DFT results

Compound; Symmetry; System; Theory; Remark; net spin magnetisation per cell [Bohr magnetons]; Largest local magnetic moment (spin contribution) [Bohr magnetons]
zinc-blende BeS; F-43m; S-site Sb (SbS), substitution level 1/27; r2SCAN meta-GGA; -; 1; 0.204
zinc vanadium fluoride ZnVF₅; C2/c; F-site O (O_F) (site 1 of 3), with 10% oxygen; MS0; -; 3; 1.819
cesium lead iodide CsPbI₃; Cmcm; neutral Pb-site vacancy (VPb), 30 atoms per supercell; DFT (PBEsol); doubtful: the moment doesn't fit the electron count, so bands are partly filled on this k-mesh; 1.407; 0.171
hexagonal perovskite Ba₃CaRu₂O₉; -; neutral Ni interstitial defect (Niᵢ), 30 atoms per supercell; GAM; not the ground state; 6.005; 1.582